Task: estimate the PBE+D3(BJ) result for MgZn6O7 (Imm2) (remark: doubtful: it includes the strain energy of another functional's geometry).
Answer: formation energy -1.60 eV/atom

Q: What does RPBE give for cubic HfTa$_3$C$_4$ (Pm$\bar{3}$m) (at 5 GPa)?
A: The density of states within about 0.2 eV of the Fermi level is 0.284 states/eV per atom.

Q: What does PET-OMat-S (machine-learned potential) give for InGaAl2Se6 (R3) (+2.4% biaxial strain in the (0001) plane, other dimensions held)?
A: The energy relative to the unstrained cell is 12.47 meV/atom and the mean in-plane stress, positive in tension is 3.448 GPa.

Task: estimate the HSE06 hybrid DFT result for monoclinic Ga$_2$Al$_2$SnO$_8$ (C2/m) (+2% biaxial strain in the (100) plane).
Answer: computed smallest direct gap 4.573 eV